Crystal; Symmetry; Case; Method; Remark; Result
triclinic CuGe₂₄P₆PdSi₃₂; No. 1; -; r²SCAN; the magnetic order is undecided; net spin moment 0.01 μ_B/atom
monoclinic Ag₂CdS₃SiTe; No. 8; point defect Os_Ag; the study of a defect (r2SCAN, against HSE06's band edges); -; E_form (mid-gap Fermi level, growth conditions favoring the defect) 3.35 eV
cubic Co₄NbZr(210) slab; No. 216; -; r²SCAN; -; WF 4.04 eV
hexagonal Mg₅Pt₃; No. 193; -; r²SCAN; -; net spin moment 0.00 μ_B/atom
TmPaTc2; Fm-3m; -; r²SCAN; -; "ρ_calc 12.73 g/cm³; decomposition energy (negative if stable) 64 meV atom⁻¹; density of states at the Fermi energy 0.67 per eV per atom"
monoclinic Lu₂MoO₆; No. 15; -; the study of doping limits (r2SCAN, against HSE06's band edges); -; "E_C − E_F at the n-type doping limit 0.00 eV; p-type dopability limit above the valence band edge 1.33 eV; lower of the n-type and p-type doping limits 0.00 eV"
Nd3N2SeBr; Pnma; -; r2SCAN+D4; -; "ρ_calc 5.99 g/cm³; decomposition energy (negative if stable) 92 meV atom⁻¹"
orthorhombic HfO₆Sn₂; No. 60; -; DD-r2SCANH with spin-orbit coupling; -; difference between the lowest direct and fundamental band gaps (E_dir − E_g) in DD-r2SCANH 0.00 eV
tetragonal C₂Ca₁₁N₁₀(001) slab; No. 136; atoms: as cut; G0W0@r2SCAN, with the vacuum from r2SCAN; -; "G0W0 ionization potential 4.35 eV; electron affinity χ at the G_0W_0 level 2.37 eV"
monoclinic AlBi₈Lu₇O₃₂; No. 5; -; B3LYP; with spin-orbit coupling; decomposition energy (negative if stable) 95 meV atom⁻¹
triclinic Ba₈F₄₀Rh₇Sb(111̄) slab; No. 2; -; r²SCAN; perhaps lowered by a distortion; surface energy per unit area 0.50 J/m2
cubic Co₂₄Fe₇Ta; No. 221; -; r²SCAN; -; "ρ_calc 9.18 g/cm³; decomposition energy (negative if stable) 106 meV atom⁻¹; crystal binding energy relative to isolated atoms 4.82 eV/atom; density of states at the Fermi energy 0.57 per eV per atom"
monoclinic N₆Ti₅Zn; No. 12; -; r2SCAN+rVV10; -; "modulus of elasticity in shear 182 GPa; E-modulus 451 GPa"
cubic AsIrTe; No. 198; -; HSE; -; calculated E_g 1.45 eV
monoclinic Cs₃P₂; No. 15; -; r2SCAN+rVV10; -; "modulus of elasticity in shear 7 GPa; E-modulus 19 GPa"
orthorhombic B₃LaMgO₇; No. 67; -; r²SCAN; -; B_0 198 GPa